At the DD-r2SCAN level, the O_{i}-H_{i} associate in zinc-blende SiGe (atomically ordered alloy, net magnetization 0 μB/cell (q = +1), 1 μB/cell (q = 0), metastable structure at q = 0) (remark: one charge is never the lowest (negative U); depends on the cell's size; such values missed their lab check) shows a Franck–Condon relaxation energy in charge state +1 after a vertical transition from charge state 0 of 0.04 eV, a SHR in charge state +1, from the geometry of charge state 0 of 2.0, a ħω_eff, charge state q = +1, along the +1/0 configuration coordinate of 18 meV, a Franck–Condon relaxation energy in charge state 0 after a vertical transition from charge state +1 of 0.02 eV, a SHR in charge state 0, from the geometry of charge state +1 of 1.5 and a ħω_eff, charge state q = 0, along the +1/0 configuration coordinate of 12 meV.

At the binary-encounter-Bethe (BEB) theory on G0W0 levels//ωB97X-D3(BJ) level, gaseous GeH2(PH3) (name: dihydrido(phosphine)germanium) (remark: not checked against measurements) shows a total electron-impact ionization cross section at 70 eV of 10.3 Å², a total electron-impact ionization cross section at 100 eV of 9.33 Å², a total electron-impact ionization cross section at 200 eV of 6.71 Å², a total electron-impact ionization cross section at 500 eV of 3.65 Å² and a total electron-impact ionization cross section at 1000 eV of 2.14 Å².